Task: estimate the r2SCAN and r2SCAN+rVV10 result for Ag₂BaGeSeS₃ in P1, No. 1.
Answer: largest electro-optic tensor element rij 5.13 pm/V, (n³r)_max 78.2 pm/V and maximum electro-optic figure of merit n³r/ε (ε along the field) 6.51 pm/V

Q: What does DFT-r2SCAN give for Al₂Ca₄Si₂O₁₁ in C2, No. 5?
A: The largest electro-optic tensor element rij is 1.31 pm/V, the (n³r)_max is 7.76 pm/V and the maximum electro-optic figure of merit n³r/ε (ε along the field) is 0.50 pm/V.

Q: What does r2SCAN and r2SCAN+rVV10 give for ordered CdTe₀.₈S₀.₂ in R3m, No. 160?
A: The largest electro-optic tensor element rij is 6.13 pm/V, the (n³r)_max is 121 pm/V and the maximum electro-optic figure of merit n³r/ε (ε along the field) is 11.6 pm/V.

Task: estimate the DFT-r2SCAN result for stillwellite-type BaBAsO₅.
Answer: largest electro-optic tensor element rij 0.83 pm/V, (n³r)_max 4.20 pm/V and maximum electro-optic figure of merit n³r/ε (ε along the field) 0.48 pm/V

Q: What does DFT-r2SCAN give for Ag3MoO3F3 in R3?
A: The largest electro-optic tensor element rij is 6.87 pm/V, the (n³r)_max is 48.1 pm/V and the maximum electro-optic figure of merit n³r/ε (ε along the field) is 2.95 pm/V.

Task: estimate the DFT-r2SCAN result for AlYCaO₄ in I4mm, No. 107.
Answer: largest electro-optic tensor element rij 2.80 pm/V, (n³r)_max 21.5 pm/V and maximum electro-optic figure of merit n³r/ε (ε along the field) 1.37 pm/V

Q: What does DFT-r2SCAN give for GeB₄O₇ in Pmn2₁, No. 31?
A: The largest electro-optic tensor element rij is 4.61 pm/V, the (n³r)_max is 30.0 pm/V and the maximum electro-optic figure of merit n³r/ε (ε along the field) is 2.90 pm/V.

Q: What does DFT-r2SCAN give for AlTa₃P₆O₂₄ in R3, No. 146?
A: The largest electro-optic tensor element rij is 1.23 pm/V, the (n³r)_max is 6.36 pm/V and the maximum electro-optic figure of merit n³r/ε (ε along the field) is 0.70 pm/V.

Q: What does r2SCAN and r2SCAN+rVV10 give for ordered MgSe₀.₇₅S₀.₂₅ in Pmn2₁, No. 31?
A: The largest electro-optic tensor element rij is 1.29 pm/V, the (n³r)_max is 11.1 pm/V and the maximum electro-optic figure of merit n³r/ε (ε along the field) is 1.59 pm/V.

Q: What does DFT-r2SCAN give for cubic Na₃PSe₄ in I-43m, No. 217?
A: The largest electro-optic tensor element rij is 4.31 pm/V, the (n³r)_max is 44.0 pm/V, the maximum electro-optic figure of merit n³r/ε (ε along the field) is 3.89 pm/V and the index of refraction (n) is 2.17.

Task: estimate the r2SCAN and r2SCAN+rVV10 result for chalcopyrite MgGeSb₂.
Answer: largest electro-optic tensor element rij 8.83 pm/V, (n³r)_max 413 pm/V and maximum electro-optic figure of merit n³r/ε (ε along the field) 28.7 pm/V

Q: What does DFT-r2SCAN give for Ca4Zn3F14 in P-62m?
A: The largest electro-optic tensor element rij is 1.55 pm/V, the (n³r)_max is 5.69 pm/V and the maximum electro-optic figure of merit n³r/ε (ε along the field) is 0.37 pm/V.

Q: What does DFT-r2SCAN give for NaSr₃Be₃B₃O₉F₄ in R3m, No. 160?
A: The largest electro-optic tensor element rij is 0.98 pm/V, the (n³r)_max is 3.99 pm/V and the maximum electro-optic figure of merit n³r/ε (ε along the field) is 0.44 pm/V.

Q: What does DFT-r2SCAN give for ZnMgGeO₄ in P4₁22, No. 91?
A: The largest electro-optic tensor element rij is 0.00 pm/V, the (n³r)_max is 0.03 pm/V and the maximum electro-optic figure of merit n³r/ε (ε along the field) is 0.00 pm/V.

Task: estimate the r2SCAN and r2SCAN+rVV10 result for CaGeSe₂ in Pm, No. 6.
Answer: largest electro-optic tensor element rij 71.8 pm/V, (n³r)_max 2868 pm/V and maximum electro-optic figure of merit n³r/ε (ε along the field) 70.2 pm/V

Q: What does r2SCAN and r2SCAN+rVV10 give for S in P3₂21, No. 154?
A: The largest electro-optic tensor element rij is 0.29 pm/V, the (n³r)_max is 2.58 pm/V and the maximum electro-optic figure of merit n³r/ε (ε along the field) is 0.64 pm/V.

Task: estimate the DFT-r2SCAN result for ZnCdGe₂P₄ in I-4, No. 82.
Answer: largest electro-optic tensor element rij 3.94 pm/V, (n³r)_max 140 pm/V and maximum electro-optic figure of merit n³r/ε (ε along the field) 10.9 pm/V

Q: What does r2SCAN and r2SCAN+rVV10 give for AgCN in R3m, No. 160?
A: The largest electro-optic tensor element rij is 1.88 pm/V, the (n³r)_max is 12.2 pm/V and the maximum electro-optic figure of merit n³r/ε (ε along the field) is 1.79 pm/V.

Task: estimate the r2SCAN and r2SCAN+rVV10 result for ordered GeSe₀.₅S₀.₅ in R3m, No. 160.
Answer: largest electro-optic tensor element rij 8.77 pm/V, (n³r)_max 161 pm/V and maximum electro-optic figure of merit n³r/ε (ε along the field) 21.9 pm/V

Task: estimate the DFT-r2SCAN result for half-Heusler FeTaSb in F-43m, No. 216.
Answer: largest electro-optic tensor element rij 2.05 pm/V, (n³r)_max 175 pm/V, maximum electro-optic figure of merit n³r/ε (ε along the field) 5.13 pm/V and index of refraction (n) 4.406

Q: What does DFT-r2SCAN give for AlScSr₂O₅ in Ima2, No. 46?
A: The largest electro-optic tensor element rij is 2.19 pm/V, the (n³r)_max is 14.7 pm/V and the maximum electro-optic figure of merit n³r/ε (ε along the field) is 0.65 pm/V.

Task: estimate the DFT-r2SCAN result for ordered Mg₀.₅Zn₀.₅S in Cm, No. 8.
Answer: largest electro-optic tensor element rij 0.58 pm/V, (n³r)_max 5.72 pm/V and maximum electro-optic figure of merit n³r/ε (ε along the field) 0.75 pm/V

Task: estimate the DFT-r2SCAN result for BaBi2Ga2O7 in C2.
Answer: largest electro-optic tensor element rij 3.51 pm/V, (n³r)_max 26.7 pm/V and maximum electro-optic figure of merit n³r/ε (ε along the field) 2.53 pm/V

Task: estimate the DFT-r2SCAN result for Ba3Lu4O9 in R3.
Answer: largest electro-optic tensor element rij 2.79 pm/V, (n³r)_max 22.0 pm/V and maximum electro-optic figure of merit n³r/ε (ε along the field) 1.10 pm/V

Q: What does DFT-r2SCAN give for CaAs₂F₁₂ in I-42d, No. 122?
A: The largest electro-optic tensor element rij is 0.41 pm/V, the (n³r)_max is 1.02 pm/V and the maximum electro-optic figure of merit n³r/ε (ε along the field) is 0.27 pm/V.

Task: estimate the DFT-r2SCAN result for YCa₂SbO₆ in R3, No. 146.
Answer: largest electro-optic tensor element rij 2.32 pm/V, (n³r)_max 15.7 pm/V and maximum electro-optic figure of merit n³r/ε (ε along the field) 0.97 pm/V

Q: What does DFT-r2SCAN give for BaSbAsO₆ in P312, No. 149?
A: The largest electro-optic tensor element rij is 0.56 pm/V, the (n³r)_max is 3.58 pm/V and the maximum electro-optic figure of merit n³r/ε (ε along the field) is 0.33 pm/V.

Task: estimate the DFT-r2SCAN result for NaLiB4O7 in Fdd2.
Answer: largest electro-optic tensor element rij 0.74 pm/V, (n³r)_max 3.05 pm/V and maximum electro-optic figure of merit n³r/ε (ε along the field) 0.51 pm/V

Task: estimate the r2SCAN and r2SCAN+rVV10 result for γ-Sr₂GeSe₄.
Answer: largest electro-optic tensor element rij 4.58 pm/V, (n³r)_max 59.3 pm/V and maximum electro-optic figure of merit n³r/ε (ε along the field) 5.41 pm/V

Task: estimate the DFT-r2SCAN result for Al₂BiLaO₆ in Imm2, No. 44.
Answer: largest electro-optic tensor element rij 35.8 pm/V, (n³r)_max 394 pm/V and maximum electro-optic figure of merit n³r/ε (ε along the field) 6.56 pm/V

Q: What does DFT-r2SCAN give for kesterite ZnAg₂SiSe₄?
A: The largest electro-optic tensor element rij is 3.77 pm/V, the (n³r)_max is 70.6 pm/V and the maximum electro-optic figure of merit n³r/ε (ε along the field) is 7.17 pm/V.

Task: estimate the r2SCAN and r2SCAN+rVV10 result for Au₂GeS₃ in Cmc2₁, No. 36.
Answer: largest electro-optic tensor element rij 2.19 pm/V, (n³r)_max 43.6 pm/V and maximum electro-optic figure of merit n³r/ε (ε along the field) 4.88 pm/V